First-principles data

Calculations on C4H4S2 [P21] with r²SCAN+rVV10 (remark: doubtful) yield a directionally averaged hole effective mass (harmonic mean) of 3.396 m0.
Calculations on TiSnPtS6 [R3] (-1% biaxial strain in the (0001) plane) with LDA yield a directionally averaged hole effective mass (harmonic mean) of 0.869 m0, an E(ε) − E(0) of 1.084 meV atom⁻¹ and an average in-plane stress (tensile positive) of -1.126 GPa.
Calculations on ScAlBr$_{6}$ [No. 225] with TASK (remark: doubtful) yield a directionally averaged hole effective mass (harmonic mean) of 1.089 m0.
With TASK, we obtain for naphthalene (C$_{10}$H$_{8}$) (remark: doubtful) a directionally averaged hole effective mass (harmonic mean) of 3.742 m0.
With rev-vdW-DF2, we obtain for Ba$_{2}$BiSb$_{3}$O$_{8}$ [No. 8] a directionally averaged hole effective mass (harmonic mean) of 1.421 m0.
With LDA, we obtain for AsCl$_{5}$ [No. 12] (at 1.5 GPa) (remark: doubtful) a directionally averaged hole effective mass (harmonic mean) of 2.545 m0.
Calculations on Tl$_{2}$SnCl$_{6}$ [No. 225] with PBEsol (remark: doubtful) yield a directionally averaged hole effective mass (harmonic mean) of 1.441 m0.
Calculations on C$_{8}$H$_{6}$N$_{2}$O$_{2}$S$_{4}$ [No. 2] (at 6 GPa) with r²SCAN+D3(BJ) yield a directionally averaged hole effective mass (harmonic mean) of 0.366 m0.
Calculations on Na$_{2}$SiMoN$_{4}$ [No. 82] with r2SCAN (remark: doubtful) yield a directionally averaged hole effective mass (harmonic mean) of 1.643 m0.
With r2SCAN, we obtain for Sr$_{2}$Sc$_{2}$O$_{5}$ [No. 123] (-1% uniaxial strain along [100]) (remark: doubtful) a directionally averaged hole effective mass (harmonic mean) of 1.176 m0.
Calculations on PbAs2S4 [R-3m] with LDA yield a directionally averaged hole effective mass (harmonic mean) of 0.229 m0, a polycrystalline shear modulus in the Voigt-Reuss-Hill approximation of 37.87 GPa, a Young's modulus (Voigt–Reuss–Hill average) of 92.56 GPa, a C$_{11}$ of 123.8 GPa and a C$_{12}$ of 32.61 GPa.
Calculations on Sn3Si2GeN8 [Cm] with LDA yield a directionally averaged hole effective mass (harmonic mean) of 0.709 m0.